DFT results

We ran rev-vdW-DF2 on subsurface interstitial Cl under the Si-terminated TaSi2(10-12) surface (1.0 Cl atoms/nm², most stable site up to 2.15 Å deep) (remark: this method missed its lab check on pure metals; a host atom moved far off its site; metastable, as a structure with a displaced host atom lies over 1 eV lower) and found that its absorption energy E_abs of Cl referenced to HCl(g) − 1/2 H2(g) (negative when exothermic) is 5.28 eV.